[r²SCAN] Lu7Y2Pd6Cu (P4mm) (remark: the magnetic order is undecided): total magnetic moment per atom = 0.06 μB per atom
[rev-vdW-DF2] SnI2·2H2O (Fmm2): total magnetic moment per atom = 0.00 μB per atom
[HSE06] LiSCN (R3m): total magnetic moment per atom = 0.00 μB per atom
[r²SCAN] CsLaW2O8 (I-4): total magnetic moment per atom = 0.00 μB per atom
[rev-vdW-DF2] ZrSn2F8 (C2): total magnetic moment per atom = 0.00 μB per atom
[r2SCAN+rVV10] Na2POS2 (C2/m): total magnetic moment per atom = 0.00 μB per atom
[r²SCAN] Sr(SCN)2 (C2/c): total magnetic moment per atom = 0.00 μB per atom
[r²SCAN] Ba2SrN3H3 (I4mm): total magnetic moment per atom = 0.00 μB per atom
[r²SCAN] KNa2VO4 (P21/m): total magnetic moment per atom = 0.00 μB per atom
[r2SCAN+D4] AuOCl (P21/c): total magnetic moment per atom = 0.00 μB per atom
[r²SCAN] Ra3Pd2Ag3Tl (P-62m): total magnetic moment per atom = 0.00 μB per atom
[vdW-DF-cx] KBaSCl (R3m): total magnetic moment per atom = 0.00 μB per atom